trigonal TaWS$_2$Se$_2$ [P3m1], antimony on the tungsten site (Sb$_{W}$), 1-in-4 replacement | vdW-DF-cx (remark: doubtful: it includes the strain energy of another functional's geometry) | substitution energy: 4.05 eV
massicot (PbO), iridium on the lead site (Ir$_{Pb}$), 1-in-16 replacement | r²SCAN | net spin moment of the cell: 1 μB | largest spin moment on one atom: 0.723 μB
monoclinic InGa$_5$N$_5$As [Cm], neutral nitrogen vacancy defect (Vac$_{N}$) (site 1 of 5), 36-atom cell, μ$_i$ = μ$_i$(pure element) | r²SCAN | formation energy: 1.93 eV
orthorhombic Mo$_2$Ir$_3$B$_5$ [Imm2], neutral boron vacancy defect (Vac$_{B}$) (site 1 of 3), calculated in a cell of 50 atoms | r²SCAN | density of states within about 0.4 eV of the Fermi level: 0.354 states/eV per atom
tetragonal Ti$_2$Nb$_2$Mo$_2$CoCu [P-4m2] | optB88-vdW (remark: doubtful: the smearing may have much effect on the result) | largest spin moment on one atom: 0.002 μB
tetragonal Ti$_4$O$_5$ [I4/m], vanadium on the titanium site, 1-in-16 replacement | GGA-PBEsol | density of states within about 0.4 eV of the Fermi level: 0.457 states/eV per atom | spin polarisation near the Fermi level: 3.44 % | largest spin moment on one atom: 1.140 μB
tetragonal Sc$_2$TiGa$_9$ [P4/mmm], neutral titanium on the gallium site (Ti$_{Ga}$) (site 3 of 4), calculated in a cell of 24 atoms | AM05 | density of states within about 0.4 eV of the Fermi level: 0.513 states/eV per atom
TiRu2Ge, (110) film, about 8 Å thick, with Sn for the outermost Ge | WC | work function: 4.19 eV
monoclinic Ca$_6$SeTe$_5$ [C2/m], iodine on the tellurium site (I$_{Te}$) (site 1 of 3), 1-in-20 replacement | GGA-PBEsol (remark: doubtful) | substitution energy: 0.28 eV
orthorhombic MgCdS$_2$(1 1 0) surface [Pmc2$_1$], 14.1 Å thick film | HSE | electron affinity: 3.60 eV
tetragonal Ce$_4$Pd$_8$CuPtGa$_6$ [I-42m] | PET-OMat-S (machine-learned potential) | bulk modulus: 94 GPa
tetragonal ZnIn$_2$GeN$_4$(1 0 0) surface [I-42m], 4.8 Å thick film | GGA-PBEsol | work function: 5.83 eV